Simulation summary

When a freestanding (110)-oriented monoclinic HfO₂ (P21/c) thin film with a thickness of 8 cation layers (with 4 H2O taken up on each face per 38 Å² cell) is calculated with one-shot HSE06 on r²SCAN+rVV10 orbitals and geometries (remark: the same calculation in r2SCAN+rVV10 missed its lab check), the surface energy per unit area (mean of both faces, relative to the crystal and free H2O at 0 K) is -0.5 J/m² and the E_ads per H₂O on the clean slab (negative if exothermic) is -1.173 eV.
When a freestanding (010)-oriented monoclinic Hf₀.₅Zr₀.₅O₂ (P21/c) thin film with a thickness of 8 cation layers (Hf and Zr in alternate planes, bare) is calculated with one-shot HSE06 on r²SCAN+rVV10 orbitals and geometries (remark: not checked against measurements), the surface energy per unit area (mean of both faces) is 1.4 J/m² and the excess energy over the monoclinic bulk crystal (space group P21/c) is 285.7 meV per cation.
When a vacuum-separated ZrO₂ (010) slab containing 6 cation planes and constructed from the antipolar orthorhombic structure (space group Pbca) (indexed on a 10.1 × 5.3 × 5.1 Å cell, at -3% biaxial strain, bare) is calculated with LDA on r²SCAN+rVV10 geometries (remark: not checked against measurements), the surface energy per unit area (mean of both faces, relative to the equally strained crystal) is 2.0 J/m², the energy relative to the unstrained bulk monoclinic (P21/c) phase is 562.9 meV per cation, the energy of the equally strained parent crystal relative to the unstrained bulk monoclinic (P21/c) phase is 51.3 meV per cation and the magnitude of the vacuum-level offset between the two faces is 0.00 eV.
We ran optB88-vdW//rev-vdW-DF2 on the (10-12) surface of NbSi2 (P6422) (outer planes as cut: Si2/Si/NbSi/Nb at depths of 0.0/0.5/0.9/1.3 Å) (remark: not checked against measurements) and found that its surface energy per unit area (at mid-range chemical potentials) is 1.9 J/m².